- C2H8N6O2 in Pna21: r2SCAN+rVV10 electron band mass 2.70 m_0
- BeSn2F6 in C2/c: r2SCAN+rVV10 electron band mass 1.20 m_0
- Sr3Mn2VO9 in P2/c, monoclinic: r2SCAN+U electron band mass 0.65 m_0
- C6H18N2O10Te2V2 in P21/c, monoclinic: r2SCAN+U+rVV10 electron band mass 46.00 m_0
- AlSiP3 in Pnma, orthorhombic: r²SCAN electron band mass 0.31 m_0
- C12H16F6O6 in P21212, orthorhombic: r2SCAN+rVV10 electron band mass 6.00 m_0
- ordered LiTa0.5Nb0.5O3 in R3, rhombohedral: r²SCAN electron band mass 1.80 m_0
- BaMg(SO4)2 in R-3, rhombohedral: r²SCAN electron band mass 0.51 m_0
- In2NbCl4F2 in C2/m, monoclinic: r2SCAN+rVV10 electron band mass 20.00 m_0
- CuCo2FeCr8S16 in R3m: r²SCAN electron band mass 3.00 m_0
- Ca7SBr12 in R-3: r2SCAN+rVV10 electron band mass 0.83 m_0
- K3OAt in Pm-3m, cubic: r2SCAN+rVV10 electron band mass 0.30 m_0
- Cs2U3MoO12 in R-3m: r2SCAN+U electron band mass 8.00 m_0
- BH3Se in Pmc21, orthorhombic: r2SCAN+rVV10 electron band mass 0.69 m_0
- Na5H29I2O24 in P-1: r2SCAN+rVV10 electron band mass 1.50 m_0
- ferric titanate in Cmc21, orthorhombic: r2SCAN+U electron band mass 19.00 m_0
- AuRuF6 in R-3, rhombohedral: r²SCAN electron band mass 2.50 m_0
- Ag2CuF4 in C2/m: r²SCAN electron band mass 0.50 m_0
- K2As3 in Fmmm: r2SCAN+rVV10 electron band mass 1.10 m_0
- KNaMnH9 in Pnma, orthorhombic: r²SCAN electron band mass 2.60 m_0
- Rb3Y3NpSe8 in R-3m, rhombohedral: r2SCAN+rVV10 electron band mass 4.20 m_0
- Fr2PdCl6 in Fm-3m, cubic: r2SCAN+rVV10 electron band mass 1.10 m_0
- Sr3Si2P4 in C2/c: r2SCAN+rVV10 electron band mass 0.41 m_0
- SnSb2Te4 in R-3m, rhombohedral: r2SCAN+rVV10 electron band mass 0.16 m_0